First-principles data

Within DFT-LDA, In2AlPAs2 [Cm, #8] (P = 3 GPa) is found to have a longest distance from In to its first shell of neighbours of 2.579 Å and a change in volume of -3.899 %.

Within GGA-PBEsol, InBi [Pmmn] is found to have a longest distance from In to its first shell of neighbours of 3.371 Å.

Within GGA-PBEsol, La2ScInO6 [P21/c] (-1.2% biaxial strain in the (001) plane) is found to have a longest distance from In to its first shell of neighbours of 2.196 Å and a strain normal to the (001) plane of 1.219 %.

Within GGA-PBEsol, In2GaPAs2 [Immm, #71] (P = 2 GPa) is found to have a longest distance from In to its first shell of neighbours of 2.840 Å and a change in volume of -2.402 %.

InGa3AlSb5 [Imm2, #44] (under biaxial strain of -1.2% in the (001) plane) was studied in GGA-PBE, where its longest distance from In to its first shell of neighbours equals 2.824 Å and its strain normal to the (001) plane equals 1.101 %.

Ag2In2Sn [Cm, #8] (under biaxial strain of +1% in the (100) plane) was studied in GGA-PBEsol, where its longest distance from In to its first shell of neighbours equals 3.372 Å and its strain normal to the (100) plane equals -2.406 %.

Y2In2AlN5 [Imm2] (at 3 GPa) was studied in GGA-PBE, where its longest distance from In to its first shell of neighbours equals 2.432 Å and its change in volume equals -1.739 %.

Cd3In [Immm, #71] (under uniaxial strain of +1.6% in the [100] direction) was studied in GGA-PBEsol, where its longest distance from In to its first shell of neighbours equals 3.227 Å and its mean transverse strain equals -0.489 %.